Zn₂Al₂Se₅ (space group P3̄m1) | HSE06+D3 | lowest zone-centre optic mode frequency (negative when imaginary) -62.71 cm-1
ordered GaAs₀.₄Sb₀.₆ (space group R3̄m), lattice parameters set to In₅As₂Sb₃ values | GGA-PBEsol | average distance from each atom to its closest neighbor 2.845 Å | mean Ga-site bond distance (CN = 6) 2.953 Å
PdIn2SnBi (space group P3m1) | PET-OMat-S (machine-learned potential) | compression modulus 48 GPa
In₂ZnGeN₄ (space group Pm) | MACE-MPA-0 (machine-learned potential) (remark: without LO-TO splitting) | maximum zone-center phonon frequency (no LO-TO splitting) 650 cm-1
Ba2AgAu (space group P3m1) | r²SCAN | crystallographic density D_x 5.510 g/cm³ | average distance from each atom to its closest neighbor 3.022 Å | unit-cell edge length a 4.785 Å | cell parameter along the c axis 8.808 Å | mean Ag-site bond distance (CN = 3) 2.895 Å
NaInS2 (space group P-3m1) | GW (G0W0@HSE06) | theoretical band gap 3.48 eV; vs experiment: NaInS2 (R-3m): band gap 2.3 eV
Ni₅As (space group Cmmm) | MACE-MPA-0 (machine-learned potential) | lowest zone-centre optic mode frequency (negative when imaginary) 124.4 cm-1
ordered In₀.₂₅Ga₀.₅Al₀.₂₅Sb₀.₅As₀.₅ (space group Cm), under uniaxial strain of -3% in the [001] direction | HSE | maximum distance from Al to its first-shell neighbors 2.653 Å | ⟨ε_⊥⟩ 0.769 %
PdCu₃ (space group Pmm2) | optB88-vdW | theoretical band gap 0.00 eV; vs experiment: PdCu3 (Fm-3m): band gap 0 eV (a metal, no gap)
L12 CrCo3 (space group Pm-3m) | PBEsol+SOC (remark: doubtful: the cells may be in different spin or electronic states, so their differences needn't come from the stated change) | magnetic moment 0.00 Bohr magnetons per atom
Ti₃MoCo₂ (space group Fmm2) | PET-OMat-S (machine-learned potential) | G_H 38.89 GPa | aggregate Young's modulus Y (VRH) 108.2 GPa | Poisson's ratio (Hill) 0.391 | polycrystalline longitudinal elastic wave velocity v_l 5.617 km s⁻¹ | S-wave velocity of the polycrystalline material 2.374 km s⁻¹ | Debye temperature (elastic) 329.0 K
Ba₃Zn (space group P4/mmm) | r²SCAN | unit-cell edge length a 4.192 Å | cell parameter along the c axis 11.22 Å | crystallographic density D_x 4.022 g/cm³ | average distance from each atom to its closest neighbor 3.688 Å | Ba–neighbour distance averaged over the 12 closest atoms 4.237 Å